Calculated properties

Compound	System	Theory	Remark	Infrared intensity per cell for polarization perpendicular to the surface [km/mol]
α-cristobalite SiO2(101) with 4.9 single silanols per nm²	band of the bend of OH bonded to Si (mixed with the Si-O stretch of OH bonded to Si; motion of the slab's own bonds; the lower in wavenumber of 2 such; one mode per cell) at the reacting site before the step Hf-O-H* + SiMe3(NMe2) → Hf-O-SiMe3* + HNMe2 (earlier: HfCl4 binds at O-H and loses Cl as HCl, then H2O replaces the grafted group's Cl with OH, releasing HCl (three times)), 1.6 nm² cell	r²SCAN+rVV10	not checked against measurements	1.3
adsorbate-free Si(001)-(2x1)	band of the scissor of SiH2 bonded to C and Si (mixed with the antisymmetric deformation of SiH3 bonded to Si; one mode per cell) at the reacting site after the step Si2H6(g) → Si2H5* + H* (at the two atoms of one dimer (bare Si and bare C)), in-plane cell area of 2.4 nm²	r²SCAN+rVV10	not checked against measurements; the product may have lower forms	0.8
hydroxylated monoclinic HfO2(-111), with 2.3 terminal OH and 2.3 bridging OH per nm²	band of the scissor of CH2 bonded to two C (one mode per cell) at the reacting site after the step O-H* + Ru(EtCp)(dmpd) → O-Ru(EtCp)* + Hdmpd (dmpd = 2,4-dimethylpentadienyl), 1.3 nm² cell	r²SCAN+rVV10	not checked against measurements; the product may have lower forms	1.1